First-principles data

Compound	Space group	Case	Theory	Remark	Result
Ru(hfac)2(CO)2 adsorbed on Ru(0001) precovered with 5.0 H per nm²	-	1.59 nm² cell, hfac: hexafluoroacetylacetonate	rev-vdW-DF2	the search may have missed a lower arrangement of the layer	net Bader charge on the adsorbate -1.77 e; work function change on adsorption 0.25 eV; highest harmonic wavenumber of the adsorbate 3060 cm-1
clean (111) surface of platinum	-	C atom (bonded to O and 2 C, and to Pt of the surface) of intact adsorbed acetylacetone (enol), coverage 0.94 per nm²	r2SCAN on r2SCAN+rVV10 geometries	-	Bader charge of C (ground state) 0.57 e; Bader charge of C (with the core hole, counting its charge) -0.45 e; adsorbate's gain of Bader electrons with the core hole (which overstates the charge transfer) 0.94
YAl3N4	Cm	Pd on Y's site, an ordered alloy	HSE06	less sure for a partly filled d or f shell; a charge may not be stable; the host's gap may be too narrow	transition level above valence band (-2/-3) 3.67 eV; transition level below conduction band (-2/-3) 0.06 eV
monoclinic HfO$_{2}$	-	complex formed by aluminum on the hafnium site and aluminum on the hafnium site (AlHf–AlHf), in its lowest form at each charge	HSE06	not checked against measurements	relaxation volume (charge -2, Fermi level at the valence band top) -5.9 Å³; relaxation volume (charge -2, Fermi level at the conduction band bottom) -6.0 Å³; slope of the formation energy with tensile biaxial strain in the (001) plane (charge -2, Fermi level at the valence band top) 221 meV/%; slope of the formation energy with tensile strain under uniaxial stress along [100] (charge -2, Fermi level at the valence band top) -19 meV/%
Mo(110) with 0.9×10¹⁴ cm⁻² I adsorbed on the terrace	-	etch step *MoI + *I → MoI2(g) (the Mo is an adatom, and takes I from the terrace), 1.12 nm² cell	rev-vdW-DF2//r2SCAN+rVV10	not checked against measurements; a higher saddle may lie on the way; the open-shell product is less sure	overall barrier (largest rise from any state to a later one, desorption included) 7.06 eV
O_i in amorphous InGaZnO$_{4}$ with a low mass density of 4.75 g/cm³	-	at a site where it rests at charge 0 as a peroxide ion, with O bonded to Ga at 1.90 Å, In at 2.28 Å, and O bonded to Zn at 2.15 Å, In at 2.25 Å, In at 2.26 Å	HSE06	a learned potential made the glass; not checked against measurements, and a related check on crystals missed; the RPA puts such levels lower in energy; one site in one model; includes a lasting rearrangement of the glass	transition level below conduction band (0/-2) 1.32 eV
alpha-quartz SiO$_{2}$	P3$_{2}$21	complex formed by tin on the silicon site and fluorine on the oxygen site (SnSi–FO), net spin 1 μB at charge 0 and 0 μB at charge -1, in a metastable form at charge -1	HSE06	it has rearranged away from the named sites	mass-weighted displacement ΔQ between the charge states (0/-1) 5.85 amu^½ Å; largest displacement of an atom between the charge states (0/-1) 0.54 Å
Hf on Si's site near the interface of pseudomorphic Si0.75Ge0.25 on Si(001)	-	2.0 Å into the Si from interface 1, at a site bonded to 4 Si, Fermi level at the VBM of Si0.75Ge0.25, against hcp Hf and Si	r²SCAN	one site in one model; includes a wider rearrangement of the stack; not checked against measurements	formation energy (charge +2) 3.18 eV
gallium zinc oxide (amorphous, 5 Ga per 1 Zn)	-	O vacancy holding one H (charge 0; as H on metal; the missing O was bonded to 3 Ga; nearest metals Ga at 1.8 Å, Ga at 1.9 Å, Ga at 2.5 Å, Ga at 3.0 Å and Zn at 3.0 Å)	LAK on r2SCAN geometries	not checked against measurements; a learned potential made the glass; this form is never the stable one in HSE06	standard deviation of the whole ESR pattern from In, Ga and H hyperfine splittings 66.1 mT; standard deviation of the whole ESR pattern from In, Ga and H hyperfine splittings (without the nucleus that adds most) 22.9 mT; participation ratio of the spin (as a share of a cell of about 170 atoms) 0.042
rutile GeO$_{2}$	-	missing germanium atom (VGe), net spin 2 μB at charge 0 and 1 μB at charge -1	DD-r2SCAN	the same atoms are lower as another defect; such values missed their lab check	emission width at 0 K (electron capture at charge 0) 0.67 eV; emission width at 0 K (hole capture at charge -1) 0.54 eV
the reaction SiH3Cl* → SiH2Cl* + H* on Ni/Si-terminated NiSi(111) precovered with 1.9 (Cp) per nm²	-	1.54 nm² cell	r2SCAN+rVV10//rev-vdW-DF2	not checked against measurements; an adsorbed state may be short-lived	reaction energy (each species adsorbed separately) -1.22 eV
protolytic elimination of CH$_{4}$ from Ta(CH$_{3}$)Cl$_{2}$I$_{2}$ + HI to form TaCl$_{2}$I$_{3}$ in the gas phase	-	-	transition-state theory with Eckart tunneling on r2SCAN-D4//ωB97X-D3(BJ)	the same calculation in ωB97M-V missed its lab check on rates	log10 of the rate constant in cm³ molecule⁻¹ s⁻¹ (100 °C, high-pressure limit) -19.2; log10 of the rate constant in cm³ molecule⁻¹ s⁻¹ (200 °C, high-pressure limit) -18.2; log10 of the rate constant in cm³ molecule⁻¹ s⁻¹ (300 °C, high-pressure limit) -17.6; log10 of the rate constant in cm³ molecule⁻¹ s⁻¹ (400 °C, high-pressure limit) -17.1